Simulation summary

Within r2SCAN+rVV10, SnVTiC in P-3m1 is found to have a bulk modulus K of 154 GPa.
CsScO2 in Fd-3m was studied in r²SCAN, where its bulk modulus K equals 69 GPa.
PtHf3N in Cmcm was studied in r²SCAN, where its bulk modulus K equals 196 GPa.
SrAs2O6 in P63/mcm was studied in r2SCAN+rVV10, where its bulk modulus K equals 129 GPa.
Within PBEsol, HfTi2 in P6/mmm is found to have a bulk modulus K of 118 GPa.
Within r2SCAN+U, VNbO4 in P21/c is found to have a bulk modulus K of 219 GPa.
orthorhombic lanthanum scandate was studied in r2SCAN+rVV10, where its bulk modulus K equals 171 GPa.
Within r²SCAN, Mn3Ta in Fm-3m is found to have a bulk modulus K of 106 GPa.
Within r²SCAN, ordered Ba0.5Ca0.5Sn in Cmcm is found to have a bulk modulus K of 35 GPa.
Ga3AlN4 in Pm was studied in r²SCAN, where its bulk modulus K equals 201 GPa.
Within r²SCAN, TaNa2RbO4 in I-42m is found to have a bulk modulus K of 43 GPa.
Within r²SCAN, PtPa2 in Fmmm is found to have a bulk modulus K of 142 GPa.